[PET-OMat-S (machine-learned potential)] Ga2AlB3N6 (Cm, no. 8): energy of formation = -0.65 eV per atom
[PBE+D3(BJ)] BiSbTe3 (P2/m, no. 10), sheet, thickness 1 layer: energy of formation = -0.08 eV per atom